First-principles data

gaseous TeI3⁻, singlet, anion of: tellurium triiodide by ωB97X-D3(BJ) → minimum Te–I distance between central atom and ligand 2.661 Å, largest Te–I separation between centre and ligand 2.891 Å, minimum bond angle θ(I–Te–I) 92 degrees, largest iodine–tellurium–iodine bond angle 177 degrees